Simulation summary

r2SCAN+rVV10 run on Ta2Ni(211) deposited on Ba2PbO4(001) finished: closest atomic contact across the interface = 1.87 Å, dipole-induced potential shift at the interface = 2.17 eV
r2SCAN+rVV10 run on Fm-3m K2PdCl6(111) on R-3m Bi2Te3(0001) finished: work of separation = 0.22 J/m², closest atomic contact across the interface = 3.44 Å, dipole-induced potential shift at the interface = 0.60 eV
r2SCAN+rVV10 run on Ti(0001) deposited on Ga2Se3(010) finished: closest atomic contact across the interface = 2.48 Å, dipole-induced potential shift at the interface = -0.12 eV
r2SCAN with HSE06 band edges run on crystalline Ti3V on amorphous HfO2 with 2 O/nm² between them (remark: a learned potential made the glass; doubtful) finished: p-type Schottky barrier = 4.379 eV
r2SCAN+rVV10 run on Pm-3m VTc(111) on P63mc Ru7B3(0001) finished: work of separation = 5.64 J/m², closest atomic contact across the interface = 2.28 Å, contact potential difference = -0.72 eV
r2SCAN with hybrid band edges run on 4H-SiC covered by amorphous Be0.6Ta0.4O1.6 (remark: a learned potential made the glass; this method failed a lab check: barrier for electrons) finished: conduction band offset (CBO, Be0.6Ta0.4O1.6 minus 4H-SiC) = 0.397 eV
r2SCAN with HSE06 band edges run on Zr3Ni on top of amorphous HfO2 (remark: a learned potential made the glass; doubtful) finished: p-type Schottky barrier = 4.373 eV
DFT (r2SCAN) run on ZrNi2Si2 on AlN(000-1) finished: interface energy per unit area = 2.08 J/m²